Task: estimate the r2SCAN+rVV10 result for the etch step (*O)3Si(OH) + HF(g) + H2O(g) → (*O)2SiF(OH) + *OH + H2O(g) (HF breaking the Si-O back bond, with H2O as the proton's relay) on α-quartz SiO<sub>2</sub>(10-10) with 7.6 × 10¹⁴ vicinal silanols cm⁻² (cell area 1.31 nm²) (remark: so low a frequency is only rough).
Answer: lower bound on the transition state's imaginary frequency 135 cm-1